Simulation summary

wurtzite Al0.75Sc0.25N with Ca on 4.17% of the cation sites and O on 4.17% of the anion sites, zero stress, one Al34Sc12Ca2N46O2 SQS supercell, best unconstrained minimum-energy path found for switching 48 f.u. by DFT-PBEsol (remark: not checked against measurements) -> ferroelectric switching barrier 65.4 meV per formula unit
wurtzite-structure GaN containing 8.33 at.% zinc and 8.33 at.% silicon relative to total cations, (0001) thin film, -2% epitaxial strain, one Ga40Zn4Si4N48 SQS supercell, lowest unconstrained path found for ferroelectric switching of 48 f.u. by DFT (LDA) (remark: not checked against measurements) -> ferroelectric switching barrier 119.4 meV per formula unit
polar orthorhombic (Pca21) HfO2 with Y on 12.5% of the cation sites and Mo on 6.25% of the cation sites, zero stress, one Hf26Y4Mo2O64 SQS supercell, best unconstrained minimum-energy path found for switching 32 f.u. by HSE06 on r2SCAN+rVV10 geometries (remark: not checked against measurements; the saddle is unconfirmed; its saddle is one of uniform reversal) -> ferroelectric switching barrier 16.9 meV per formula unit
wurtzite ZnO with Ca on 25% of the cation sites, (0001) film at +1% biaxial strain, one quasi-random Zn36Ca12O48 cell, lowest unconstrained path found for polarization reversal in 48 formula units by DFT-PBEsol (remark: not checked against measurements) -> ferroelectric switching barrier 38.3 meV per formula unit